First-principles data

crystal & case & theory & remark & result \\
\hline
wz-GaN:Sr,Ti with 25% Sr and 25% Ti as percentages of all cation sites & stress-free, one quasi-random Ga24Sr12Ti12N48 cell, single domain & r²SCAN & not checked against measurements & e33 1.09 C/m2; e31 -0.31 C/m2; e15 -0.24 C/m2; piezoelectric modulus e31,f of a laterally clamped film -0.84 C/m2 \\
polar orthorhombic (Pca21) HfO2 with La on 3.12% of the cation sites and H on 1.56% of the anion sites & stress-free, one quasi-random Hf31LaO63H cell, single domain, axis 1 the long one and 3 along the polarization as counted from fluorite & GGA-PBEsol & not checked against measurements & e33 -1.36 C/m2; e31 -1.56 C/m2; e32 -1.38 C/m2; e15 -0.24 C/m2; e24 0.64 C/m2 \\
w-Zn0.67Mg0.33O with 8.33% Ga and 4.17% compensating vacancies on the cation sublattice & stress-free, one quasi-random Zn26Mg16Ga4O48 cell, single domain & HSE & not checked against measurements & e33 1.55 C/m2; e31 -0.54 C/m2; e15 -0.39 C/m2; piezoelectric modulus e31,f of a laterally clamped film -1.45 C/m2 \\
wurtzite Zn0.67Mg0.33O with Na on 8.33% of the cation sites and compensating vacancies on 4.17% of the O sites & stress-free, one quasi-random Zn28Mg16Na4O46 cell, single domain & HSE & not checked against measurements & e33 1.29 C/m2; e31 -0.43 C/m2; e15 -0.42 C/m2; piezoelectric modulus e31,f of a laterally clamped film -1.09 C/m2 \\